tetragonal ordered CdTe₀.₈Se₀.₂ (I4̄)
functional: G0W0@r2SCAN (with r2SCAN's spin-orbit coupling added)
calculated smallest direct gap from G0W0 with spin-orbit coupling: 1.48 eV
calculated difference between the direct and fundamental band gaps (G0W0+SOC): 0.00 eV

Cd4Te3Se (Pmm2)
functional: G0W0@r2SCAN (with r2SCAN's spin-orbit coupling added)
calculated smallest direct gap from G0W0 with spin-orbit coupling: 1.39 eV
calculated difference between the direct and fundamental band gaps (G0W0+SOC): 0.00 eV

tetragonal Mg₃Nb₂O₈ (I4₁/a)
functional: G0W0@r2SCAN (with r2SCAN's spin-orbit coupling added)
calculated smallest direct gap from G0W0 with spin-orbit coupling: 5.95 eV
calculated difference between the direct and fundamental band gaps (G0W0+SOC): 0.04 eV

CuAu-ordered Ga2SbAs (P-4m2)
functional: G0W0@r2SCAN (with r2SCAN's spin-orbit coupling added)
calculated smallest direct gap from G0W0 with spin-orbit coupling: 0.51 eV
calculated difference between the direct and fundamental band gaps (G0W0+SOC): 0.00 eV

orthorhombic PdRb₂Te₂ (Immm)
functional: G0W0@r2SCAN (with r2SCAN's spin-orbit coupling added)
calculated smallest direct gap from G0W0 with spin-orbit coupling: 2.18 eV
calculated difference between the direct and fundamental band gaps (G0W0+SOC): 0.65 eV

rhombohedral AsGaSZn (R3m)
functional: G0W0@r2SCAN (with r2SCAN's spin-orbit coupling added)
calculated smallest direct gap from G0W0 with spin-orbit coupling: 2.05 eV
calculated difference between the direct and fundamental band gaps (G0W0+SOC): 0.00 eV

cubic ordered Mg₀.₂₅Zn₀.₇₅Se (P4̄3m)
functional: G0W0@r2SCAN (with r2SCAN's spin-orbit coupling added)
calculated smallest direct gap from G0W0 with spin-orbit coupling: 2.94 eV
calculated difference between the direct and fundamental band gaps (G0W0+SOC): 0.00 eV

NaGaP (C2/m)
functional: G0W0@r2SCAN (with r2SCAN's spin-orbit coupling added)
calculated smallest direct gap from G0W0 with spin-orbit coupling: 1.59 eV
calculated difference between the direct and fundamental band gaps (G0W0+SOC): 0.30 eV

Cs2Te3 (Cmc21)
functional: G0W0@r2SCAN (with r2SCAN's spin-orbit coupling added)
calculated smallest direct gap from G0W0 with spin-orbit coupling: 1.57 eV
calculated difference between the direct and fundamental band gaps (G0W0+SOC): 0.00 eV

triclinic BaGa₂S₆Si (P1)
functional: G0W0@r2SCAN (with r2SCAN's spin-orbit coupling added)
calculated smallest direct gap from G0W0 with spin-orbit coupling: 4.48 eV
calculated difference between the direct and fundamental band gaps (G0W0+SOC): 0.15 eV

Pb2MgWO6 (Fm-3m)
functional: G0W0@r2SCAN (with r2SCAN's spin-orbit coupling added)
calculated smallest direct gap from G0W0 with spin-orbit coupling: 3.62 eV
calculated difference between the direct and fundamental band gaps (G0W0+SOC): 0.00 eV

iridarsenite (iridium diarsenide)
functional: G0W0@r2SCAN (with r2SCAN's spin-orbit coupling added)
calculated smallest direct gap from G0W0 with spin-orbit coupling: 1.52 eV
calculated difference between the direct and fundamental band gaps (G0W0+SOC): 0.35 eV